Q: What does HSEsol+SOC give for the (001) surface of LaIrGe (P213) (12.9 Å film)?
A: The near-Fermi-level density of states (DOS, window half-width ≈ 0.2 eV) is 0.412 states/eV per atom.

Task: estimate the PET-MAD-S 1.6 (machine-learned potential) result for tetragonal BiAgF4 (P4/mmm).
Answer: Voigt–Reuss–Hill shear modulus 30.00 GPa, Hill Young's modulus EH 80.12 GPa, elastic constant C11 149.8 GPa, elastic constant C12 63.70 GPa, elastic constant C13 51.63 GPa and elastic constant C33 109.0 GPa

Task: estimate the mBEEF result for rhombohedral HfBaAs2 (R-3m) (remark: doubtful: it includes the strain energy of another functional's geometry).
Answer: formation energy -1.16 eV per atom

Q: What does hybrid DFT (HSE06) give for trigonal Al2NbSr3O9 (P-3m1)?
A: The formation energy is -2.90 eV per atom.

Q: What does HSE12s give for an orthorhombic Al3Pt(100) slab (Pnma) (6.8 Å film)?
A: The computed band gap is 0.00 eV.

Task: estimate the DFT (r2SCAN) result for rhombohedral Al2GaIn3N6 (R3).
Answer: unit-cell parameter a 5.759 Å and c 16.41 Å

Task: estimate the DFT (r2SCAN) result for a neutral vacancy on the Mn sublattice in tetragonal AlGaMn (P42/mmc) (24-atom cell).
Answer: near-Fermi-level density of states (DOS, window half-width ≈ 0.4 eV) 0.432 states/eV per atom, spin polarization near EF -19.62 %, total spin moment ms of the cell 14.43 μ_B and largest single-site spin moment (m_max) 2.707 μ_B

Task: estimate the BEEF-vdW result for a tetragonal Ni2Co(001) slab (I41/amd) (5.2 Å film).
Answer: electron work function 4.87 eV